Task: estimate the rev-vdW-DF2 result for the reaction PFO* → PO* + F* on Mo(110) (remark: not checked against measurements).
Answer: reaction energy with each species adsorbed separately -0.73 eV

Task: estimate the optB88-vdW//rev-vdW-DF2 result for the elementary step CH$_3$C(CH)C(CH$_2$)CH$_3$* + O* → CH$_3$C(CH)C(CH)CH$_3$* + OH* on Ru(10$\bar{1}$1) (remark: not checked against measurements).
Answer: reaction energy with each species adsorbed separately 0.07 eV